wurtzite BeO (space group P63mc), F on O's site next to interstitial H, in its lowest form at each charge; DD-r²SCAN (remark: not checked against measurements); relaxation volume at charge -2, Fermi level at the top of the valence band: 15.0 Å3; relaxation volume in charge state -2 with the Fermi level at the conduction band minimum: -1.3 Å3; sensitivity of the defect formation energy to biaxial tensile strain in the (001) plane, charge state -2, electron chemical potential at the VBM: -284 meV/%; minimum ∂E<sub>form</sub>/∂ε over orientations, uniaxial tension along [100] with lateral relaxation, charge state -2, Fermi level at E<sub>v</sub>: -110 meV/%; maximum strain derivative of the defect formation energy over orientations, uniaxial tension along [100], charge state -2, Fermi level at the VBM: -100 meV/%
gas-phase dissociation Y(MeCp)⁺ → Y⁺ + MeCp; ωB97M-V//ωB97X-D3(BJ) (remark: not checked against measurements; a ground state's spin is unsure; spin-contaminated); dissociation energy at 0 K: 4.66 eV
interstitial N in a stack of amorphous HfO<sub>2</sub> sandwiched between TaN(001) electrodes, 2.1 Å from the electrode's outer plane at interface 1, 8.0×10¹³ per cm²; LAK (remark: one site in one model; not checked against measurements); formation energy at the Fermi energy of the electrode, using the N<sub>2</sub> molecule as the chemical potential reference: -2.85 eV
hafnon (HfSiO<sub>4</sub>), B-on-O substitution; r²SCAN with HSE06 band edges (remark: an unsure finite-size correction; the host's gap may be too narrow); (3+/5+) defect level above the top of the valence band: 2.59 eV; (3+/5+) defect level below the bottom of the conduction band: 4.66 eV
gas-phase reaction MgCp2(OH2) → MgCp2 + H2O; a collision-limit estimate on r²SCAN-D4//PBE0-D3(BJ) (remark: not checked against measurements); upper limit of log10 k∞ (k∞ in s⁻¹) at 200 °C: 12.8
O impurity on an interstitial site at the 35.4° Σ27 (1 -4 1)/(-11 -4 5) asymmetric boundary in bcc Mo, site ranked 55 of 87 from the most stable by a learned potential, 0.79 solute atoms per nm²; r²SCAN + Landauer transport (remark: this method missed its lab check on pure metals' clean boundaries; the solute changed the boundary's structure); Δγ<sub>GB</sub> (specific resistance change from the clean GB): 0.063 fΩ m²; AR: 1.01 fΩ m²; mean probability of electron backscattering into the (1 -4 1) grain for incidence from that grain: 55.5 %; mean probability of electron backscattering into the (-11 -4 5) grain for incidence from that grain: 54.8 %; Landauer conductance per unit area: 0.5471 ×10¹⁵ S/m²
α-cristobalite SiO<sub>2</sub>(101) surface with a single-silanol density of 4.9 nm⁻², reaction O-Si(nPr)Cl2* + H → O-SiCl2* + C3H8 (ligand's removal by a hydrogen atom; following O-H* + Si(nPr)Cl3 → O-Si(nPr)Cl2* + HCl; the grafted Si is bonded to one O of the surface), 1.63 nm² cell; transition-state theory on rev-vdW-DF2//r²SCAN+rVV10 (remark: not checked against measurements); log10 r (r in s⁻¹ per free site), from the gas phase at 1 Torr and 100 °C: -6.4; log10 r (r in s⁻¹ per free site), from the gas phase at 1 Torr and 200 °C: -3.9; log10 r (r in s⁻¹ per free site), from the gas phase at 1 Torr and 300 °C: -2.2; log10 r (r in s⁻¹ per free site), from the gas phase at 1 Torr and 400 °C: -1.1
diamond cubic Si (space group Fd-3m), Sb on Si's site next to a vacancy of Si, net spin 0 μB at charge +1 and 1 μB at charge 0; r2SCAN (remark: the spin is unsure; such barriers missed their lab check, and real ones can be far lower); classical activation energy for hole capture at charge 0, from the CC diagram: 0.00 eV; Marcus barrier height for hole trapping at the defect with charge 0: 0.01 eV
gas-phase reaction SiBrI3 → SiI3 + Br; a collision-limit estimate on ωB97M(2)//PBE0-D3(BJ) with Lindemann falloff (remark: not checked against measurements); log10 of an upper bound on the rate constant in s⁻¹ at 300 °C, in 100 Pa of N<sub>2</sub>: -15.6
Al<sub>2</sub>O<sub>3</sub> film on the As-terminated GaAs(001) substrate, As atom (bonded to 2 Al at 2.42 to 2.47 Å and 2 Ga at 2.55 to 2.56 Å; 0.7 Å into the GaAs from the interface) in a stack; HSE06 (remark: one small model of the interface); As IAO charge (ground state): -0.29 e
gas-phase ligand exchange Si(CH3)3(N(CH3)2) + Zn(C2H5)2 → Si(CH2CH3)(CH3)3 + Zn(N(CH3)2)(C2H5); ωB97X-D3(BJ); molar activation entropy from infinitely separated reactants along the singlet reaction path at 1 bar and 298 K: -230.6 J/(mol K); ZPE contribution to ΔH‡ relative to the separated reactants on the singlet surface: 9.4 kJ mol⁻¹
isolated system of one neutral titanium atom and one neutral nickel atom, lowest electronic state found, relative to the separate atoms; scalar-relativistic PBE0 (remark: not checked against measurements); E<sub>int</sub> at R = 1.8 Å: -1.029 eV
Yb(Hf) substitutional point defect at the 180° domain wall with (010) wall plane in FE orthorhombic Pca2_1 Hf<sub>0.5</sub>Zr<sub>0.5</sub>O<sub>2</sub>, with the tetragonal pattern reversed and the polar layers in register, which is locally Pbca, cations ordered in planes that alternate along c, charge -1, defect at (0, 0, 0) of the non-polar parent's cell, one defect per 53 Å² of wall, wall moving with oxygen crossing the cation plane; LDA on r²SCAN+rVV10 geometries (remark: not checked against measurements; uncorrected for its images' field, which can attract the wall); E<sub>b</sub> (wall step through the defect, easier direction): 0.830 eV; energy barrier for the domain wall to step through the defect in the harder direction: 0.864 eV; overall energy barrier for the domain wall to pass the defect, easier direction: 0.833 eV; overall energy barrier for the domain wall to pass the defect, harder direction: 0.864 eV
parallel bilayer MoSe<sub>2</sub> on the sliding pathway with initial state AbA BcB and final state AbA CaC, at +4% biaxial strain, sites lettered from the bottom, anions in capitals; rev-vdW-DF2 (remark: not checked against measurements; sensitive to the choice of valence shells); interlayer binding energy per unit area: 22.27 meV Å⁻²; potential energy barrier for sliding one layer over the other: 20.77 meV per unit cell; interlayer sliding barrier per unit area: 2.044 meV Å⁻²; maximum interfacial shear stress between the sliding layers: 524 MPa
gas-phase ion-pair formation e⁻ + TiF(NMe2) → TiF⁺ + NMe2⁻ + e⁻; CCSD(T)//ωB97X-D3(BJ) (remark: not checked against measurements); thermochemical threshold E<sub>th</sub>(0 K): 10.21 eV
gas-phase dissociation IrCp(C2H4)(CO)⁻ → Ir(C2H4)(CO)⁻ + Cp; ωB97M-V//ωB97X-D3(BJ) (remark: not checked against measurements; the ion is at best metastable; a dipole-bound anion wouldn't show in this basis); dissociation energy at 0 K: 2.27 eV
gas-phase dissociative ionization e⁻ + Ta(CH2Ph)Cl4 → Ta(CH2Ph)Cl3⁺ + Cl + 2 e⁻; ωB97M-V//ωB97X-D3(BJ) (remark: not checked against measurements); thermochemical threshold E<sub>th</sub>(0 K): 10.09 eV
non-crystalline In–Ga–Zn oxide with [In]:[Ga]:[Zn] = 1:1:4, O atom (bonded to 1 In and 3 Zn; 2.79 Å from the defect) at an O vacancy holding one H (charge -1; as H on metal; the missing O was bonded to 1 In, 1 Ga and 1 Zn; nearest metals Ga at 2.0 Å, In at 2.1 Å, Zn at 2.4 Å, In at 3.2 Å and Zn at 3.5 Å); HSE06 on r²SCAN geometries (remark: such values missed their lab check; a learned potential made the glass; it may ionize in a larger cell; metals trap two of the electrons, and in HSE06 such forms are almost never as stable as charge +1); ¹⁷O quadrupolar coupling constant C_Q: -0.97 MHz
elementary step Ti(CH<sub>3</sub>)<sub>2</sub>* + * → Ti(CH<sub>2</sub>)(CH<sub>3</sub>)* + H* on Al<sub>3</sub>Ti(110) with Al termination; rev-vdW-DF2 (remark: this method puts whole depositions too far uphill); surface reaction energy ΔE, each adsorbate in its own cell: 0.27 eV
gaseous Mn(OH)(CO)3⁺, sextet, cation of: tricarbonyl(hydroxo)manganese; ωB97X-D3(BJ); manganese–oxygen distance (centre to ligand): 1.793 Å; length of the shortest bond between central Mn and ligand C: 2.290 Å; maximum centre-to-ligand Mn–C distance: 2.318 Å; smallest C–Mn–C bond angle: 105 degrees; maximum C–Mn–C valence angle: 107 degrees; minimum bond angle θ(C–Mn–O): 105 degrees
the gas-phase dissociative electron attachment e⁻ + CHI2 → CHI⁻ + I; PBE0-D3(BJ)//ωB97X-D3(BJ) (remark: not checked against measurements); thermochemical threshold E<sub>th</sub>(0 K): 0.91 eV
surface reaction C<sub>2</sub>H<sub>6</sub>_ads → C<sub>2</sub>H<sub>5</sub>_ads + H_ads on HfN(100), Hf/N termination; rev-vdW-DF2 (remark: this method missed its lab check; the program warned about an electronic state); E<sub>a</sub> from the adsorbed reactant: 1.29 eV; energy of the activated complex relative to the reactant in the gas phase: 0.99 eV
gas-phase dissociation TiMeF2 → TiF2 + CH3; r²SCAN-D4//ωB97X-D3(BJ) (remark: not checked against measurements); BDE at 0 K: 2.69 eV
beta-Si<sub>3</sub>N<sub>4</sub>, C interstitial defect, charge +3, spin 1/2, about Cs symmetry, nucleus: Si with 4 N at 1.67 to 1.89 Å and 1 C at 2.18 Å, 2.18 Å from the atom with the most spin, mean of 2 alike; r²SCAN on HSE06 geometries; net unpaired spin inside the atomic Voronoi polyhedron: 0.007 electrons